Simulation summary

| Compound | Space group | Case | Theory | Remark | Result |
|---|---|---|---|---|---|
| AlCo₄Nb | #216 | +1.5% uniaxial deformation along [001] | MACE-MPA-0 (machine-learned potential) | without LO-TO splitting | highest zone-center phonon frequency 336 cm⁻¹ |
| LiRh | #187 | - | DFT-r2SCAN | - | density of states within about 0.2 eV of the Fermi level 0.811 states/eV per atom; Drude plasma energy (mean over directions) 7.277 eV; Drude plasma energy (in the basal plane) 8.901 eV; resistivity times mean free path, ρλ (mean over directions) 7.338 10⁻¹⁶ Ω m²; resistivity times mean free path, ρλ (in the basal plane) 4.907 10⁻¹⁶ Ω m² |
| Ag₂PdTi₃ | #123 | - | PET-OMat-S (machine-learned potential) | - | bulk modulus 112 GPa |
| AuCuPt₄ | #123 | - | PET-MAD-S 1.6 (machine-learned potential) | - | bulk modulus 199 GPa |
| La₂Pb₃Pt | #44 | - | DFT-PBEsol | without LO-TO splitting | highest zone-center phonon frequency 137 cm⁻¹ |
| CdPbSn₂Te₄ | #10 | - | MACE-MPA-0 (machine-learned potential) | - | volume 32.5 Å³ per atom |
| LaNaSe₄Sr₂ | #10 | - | DFT-r2SCAN | - | shortest distance from Se to its first shell of neighbours 2.995 Å; longest distance from Se to its first shell of neighbours 3.155 Å |
| TiHfGe | P4/nmm | - | PET-OMat-S (machine-learned potential) | without LO-TO splitting | highest zone-center phonon frequency 246 cm⁻¹ |